DFT results

[PBEsol] Al on Ti's site in a stack of monoclinic ZrO2(010) between TiN(001) electrodes with 5.5 more O per nm², 1.0 Å from the electrode's outer plane at interface 1, at a site bonded to 5 N + 1 O, 9.2×10¹³ per cm² (remark: one site in one model; the defect moves or rebonds away from this site; only its sign was checked against measurements): electron barrier shift (positive for an increase in effective work function) = -0.05 eV
[HSE06] C_O substitutional defect in the Pt(111)/m-HfO2(010)/Pt(111) heterostructure, 1.3 Å from the electrode's outer plane at interface 1, at a site bonded to 2 Hf + 1 Pt, 9.4×10¹³ per cm² (remark: one site in one model; the defect moves or rebonds away from this site; run without spin; only its sign was checked against measurements): electron barrier shift (positive for an increase in effective work function) = -0.19 eV
[LAK] interstitial O in a stack of orthorhombic Hf0.5Zr0.5O2 between TiN(111) electrodes, 2.6 Å inside the electrode from interface 1, 6.3×10¹³ per cm² (remark: one site in one model; only metastable here; the oxide holds a little charge at the Fermi level; only its sign was checked against measurements): electron barrier shift (positive for an increase in effective work function) = -0.01 eV
[PBEsol] C-for-O substitution in the TiN(001)/a-Al2O3/TiN(001) stack (excess O: 5.2 nm⁻²), 2.0 Å from the electrode's outer plane at interface 1, at a site bonded to 2 Al + 1 Ti, 8.6×10¹³ per cm² (remark: one site in one model; another form of the defect shifts it differently; only its sign was checked against measurements): electron barrier shift (positive for an increase in effective work function) = 0.04 eV
[r2SCAN] an O vacancy in a stack of monoclinic HfO2(010) between TiN(001) electrodes, 2.2 Å from the electrode's outer plane at interface 2, at a site bonded to 4 Hf + 1 Ti, 9.4×10¹³ per cm² (remark: one site in one model; only its sign was checked against measurements): electron barrier shift (positive for an increase in effective work function) = 0.05 eV
[HSE06] an N vacancy in a stack of amorphous Al2O3 between TaN(001) electrodes with 4.8 more O per nm², in the electrode's outer plane at interface 1, at a site bonded to 5 Ta, 8.0×10¹³ per cm² (remark: one site in one model; includes a wider rearrangement of the stack; only its sign was checked against measurements): electron barrier shift (positive for an increase in effective work function) = 0.16 eV
[LAK] interstitial N in a stack of amorphous Al2O3 between Mo(110) electrodes, 1.3 Å from the electrode's outer plane at interface 1, 8.9×10¹³ per cm² (remark: one site in one model; only its sign was checked against measurements): electron barrier shift (positive for an increase in effective work function) = -0.08 eV
[r2SCAN] substitutional Al on the Ru site in the Ru(0001)/amorphous SiO2/Ru(0001) stack with 1.1 extra O atoms per nm², in the electrode's outer plane at interface 1, at a site bonded to 1 O + 9 Ru, 10.5×10¹³ per cm² (remark: one site in one model; only its sign was checked against measurements): electron barrier shift (positive for an increase in effective work function) = -0.07 eV
[PBEsol] interstitial O in a stack of orthorhombic Hf0.5Zr0.5O2 between W(001) electrodes with 6.0 more O per nm², in the electrode's outer plane at interface 2, 7.5×10¹³ per cm² (remark: one site in one model; includes a wider rearrangement of the stack; only its sign was checked against measurements): electron barrier shift (positive for an increase in effective work function) = -0.04 eV
[r2SCAN] Cl_O in the TaN(001)–m-HfO2(001)–TaN(001) capacitor stack, 2.2 Å from the electrode's outer plane at interface 1, at a site bonded to 2 Hf + 1 Ta, 7.5×10¹³ per cm² (remark: one site in one model; only its sign was checked against measurements): electron barrier shift (positive for an increase in effective work function) = -0.27 eV
[LAK] O_i in the W(110)/a-HfO2/W(110) stack with 6.2 excess O per nm², 1.3 Å from the electrode's outer plane at interface 1, 8.8×10¹³ per cm² (remark: one site in one model; includes a wider rearrangement of the stack; only its sign was checked against measurements): electron barrier shift (positive for an increase in effective work function) = -0.03 eV
[LAK] an O vacancy in a stack of amorphous SiO2 between Mo(110) electrodes with 1.8 more O per nm², 3.6 Å from the electrode's outer plane at interface 1, in the amorphous SiO2, at a site bonded to 2 Si, 8.9×10¹³ per cm² (remark: one site in one model; includes a wider rearrangement of the stack; only its sign was checked against measurements): electron barrier shift (positive for an increase in effective work function) = -0.07 eV
[r2SCAN] N on O's site in a stack of amorphous HfO2 and amorphous SiO2 between TiN(001) electrodes with 1.7 more O per nm², 2.0 Å from the electrode's outer plane at interface 1 (with the amorphous HfO2), at a site bonded to 2 Hf + 1 Ti, 8.6×10¹³ per cm² (remark: one site in one model; only its sign was checked against measurements): electron barrier shift (positive for an increase in effective work function) = 0.05 eV
[LAK] O_C in the Ti3AlC(001)–m-HfO2(001)–Ti3AlC(001) capacitor stack, 2.1 Å inside the electrode from interface 1, at a site bonded to 6 Ti, 7.5×10¹³ per cm² (remark: one site in one model; only its sign was checked against measurements): electron barrier shift (positive for an increase in effective work function) = 0.03 eV
[LAK] F on O's site in a stack of amorphous SiO2 between TiN(001) electrodes with 1.7 more O per nm², 2.0 Å from the electrode's outer plane at interface 1, at a site bonded to 2 Si + 1 Ti, 8.6×10¹³ per cm² (remark: one site in one model; only its sign was checked against measurements): electron barrier shift (positive for an increase in effective work function) = 0.14 eV
[r2SCAN] C_O in the Ru(0001)/a-Al2O3/Ru(0001) stack, 1.3 Å from the electrode's outer plane at interface 1, at a site bonded to 2 Al + 1 Ru, 10.5×10¹³ per cm² (remark: one site in one model; the defect moves or rebonds away from this site; only its sign was checked against measurements): electron barrier shift (positive for an increase in effective work function) = -0.13 eV
[PBEsol] V_O in an Mo(110)/m-HfO2(010)/Mo(110) stack with 5.6 extra O atoms per nm², 1.9 Å from the electrode's outer plane at interface 1, at a site bonded to 2 Hf + 1 Mo, 9.4×10¹³ per cm² (remark: one site in one model; only its sign was checked against measurements): electron barrier shift (positive for an increase in effective work function) = -0.06 eV
[LAK] substitutional Ta at the Si site in an amorphous SiO2 stack between TaN(001) electrodes with 4.0 extra O/nm², 2.2 Å from the electrode's outer plane at interface 1, at a site bonded to 4 O, 8.0×10¹³ per cm² (remark: one site in one model; the defect moves or rebonds away from this site; includes another atom's leaving its site; another form of the defect shifts it differently; only its sign was checked against measurements): electron barrier shift (positive for an increase in effective work function) = -0.06 eV
[PBEsol] interstitial H in a stack with an a-Al2O3 dielectric and Pt(111) top and bottom electrodes, 1.1 Å from the electrode's outer plane at interface 1, 9.9×10¹³ per cm² (remark: one site in one model; only its sign was checked against measurements): electron barrier shift (positive for an increase in effective work function) = -0.01 eV
[HSE06] F on O's site in a stack of amorphous Al2O3 between W(110) electrodes, 1.9 Å from the electrode's outer plane at interface 1, at a site bonded to 1 Al + 3 W, 8.8×10¹³ per cm² (remark: one site in one model; only its sign was checked against measurements): electron barrier shift (positive for an increase in effective work function) = -0.13 eV